First-principles data

- (010)-oriented monoclinic Cr2Nb2CN surface [P21/m], 6.1 Å thick layer: DFT (PBEsol) (remark: doubtful: a missing or small moment may come from starting with too little spin, or none) mean density of states in a window of roughly ±0.2 eV centred on E_F 0.738 states/eV per atom
- (11-20)-oriented trigonal Al2GaSrSi surface [P-3m1], 8.4 Å thick layer: DFT (r2SCAN) mean density of states in a window of roughly ±0.2 eV centred on E_F 0.349 states/eV per atom
- ScAg2 [I4/mmm], (001) surface, 9.0 Å film: DFT (PBE) mean density of states in a window of roughly ±0.2 eV centred on E_F 0.956 states/eV per atom
- trigonal VZrHfSe6 [P3m1], nanosheet, 2L: PBE+D3(BJ) mean density of states in a window of roughly ±0.2 eV centred on E_F 0.500 states/eV per atom, electron spin polarization in an energy window around E_F 39.40 %, maximum local spin moment 1.713 μ_B
- MnP-type PtGe [Pnma], (100) surface, 5.8 Å film: DFT (PBE) mean density of states in a window of roughly ±0.2 eV centred on E_F 0.573 states/eV per atom
- (010)-oriented orthorhombic PtGe2 surface [Pnnm], 9.3 Å thick layer: DFT (PBEsol) mean density of states in a window of roughly ±0.2 eV centred on E_F 0.597 states/eV per atom
- (001)-oriented tetragonal Cu2As surface [P4/nmm], 11.9 Å thick layer: PBEsol+D3(BJ) mean density of states in a window of roughly ±0.2 eV centred on E_F 0.419 states/eV per atom
- (111)-oriented Mo surface, 7.3 Å thick layer: DFT-LDA mean density of states in a window of roughly ±0.2 eV centred on E_F 0.974 states/eV per atom
- (001)-oriented tetragonal Cu2Sb surface [P4/nmm], 18.5 Å thick layer: DFT (PBE) mean density of states in a window of roughly ±0.2 eV centred on E_F 0.339 states/eV per atom
- (010)-oriented orthorhombic Al4TaTi surface [Amm2], 9.7 Å thick layer: DFT (PBEsol) mean density of states in a window of roughly ±0.2 eV centred on E_F 0.533 states/eV per atom
- Pd2SiGe [Pmc21], (010) surface, 6.2 Å film: DFT (PBE) mean density of states in a window of roughly ±0.2 eV centred on E_F 0.466 states/eV per atom
- C54-TiSi2: DFT (PBE) mean density of states in a window of roughly ±0.2 eV centred on E_F 0.368 states/eV per atom
- FeNiS4 [P2/m], (110) surface, 8.1 Å film: DFT-LDA (remark: doubtful) mean density of states in a window of roughly ±0.2 eV centred on E_F 0.557 states/eV per atom
- (11-20)-oriented hexagonal PdSe surface [P63/mmc], 3.9 Å thick layer: MS2 mean density of states in a window of roughly ±0.2 eV centred on E_F 0.883 states/eV per atom
- monoclinic Rh5Ir [C2/m]: DFT (PBEsol) mean density of states in a window of roughly ±0.2 eV centred on E_F 1.298 states/eV per atom
- Ti2Cl3Br3 [R3], sheet, 1 layer: optB88-vdW mean density of states in a window of roughly ±0.2 eV centred on E_F 0.774 states/eV per atom, electron spin polarization in an energy window around E_F 100 %, maximum local spin moment 0.899 μ_B